Computed values

Sr2TiNbO6 (I4/m) by DFT (r2SCAN) => V/N 12.5 Å³/atom